formula & symmetry & theory & calculated Eg (direct) [eV] & calculated band gap in the presence of spin-orbit coupling [eV] \\
\hline
BaLaInO₄ (barium lanthanum indate) & Pca2₁ & HSE06 hybrid DFT & 4.16 & 4.16 \\